First-principles data

crystal & space group & system & functional & result \\
\hline
Ti6ZnAs2 & P-62m & (10-10) surface plane, 11.9 Å film & r2SCAN meta-GGA & density of states within about 0.2 eV of the Fermi level 1.057 states/eV per atom \\
In6N4PAs & P3m1 & O substituting for N (site 3 of 4), 1 in 12 & GGA-PBEsol & substitution energy -2.2 eV \\
RbLiCuAs & P21/m & - & HSE06 hybrid DFT & hole mass (harmonic mean over directions) 0.378 m_e \\
CoPtNi2 & P4mm & aluminum incorporated on the platinum sublattice, 1 in 8 & GGA-PBEsol & substitution energy -1.7 eV \\